{"formula": "potassium platinum carbide (K2PtC2)", "sg": "#164", "xc": "PET-MAD-S 1.6 (machine-learned potential)", "volume per atom [Å^3/atom]": 23}
{"formula": "titanium chromium nitride (TiCrN2)", "sg": "#164", "case": "-0.5% equibiaxial strain in (0001)", "xc": "PBEsol", "electronic DOS in a window of about ±0.4 eV centered on the Fermi energy [states/eV per atom]": 0.625, "electron spin polarization in an energy window around EF [%]": 33.89, "maximum local spin moment [Bohr magnetons]": 2.237, "total energy per atom referenced to zero strain [meV per atom]": 0.879, "mean in-plane stress σ∥ (positive = tensile) [GPa]": -2.612}
{"formula": "SnGeN2", "sg": "#46", "case": "-0.5% equibiaxial strain in (001)", "xc": "PBE", "volume per atom [Å^3/atom]": 14}
{"formula": "CrVS2Se2", "sg": "#156", "xc": "LDA", "remark": "doubtful: it includes the strain energy of another functional's geometry", "E_form [eV atom⁻¹]": -0.8}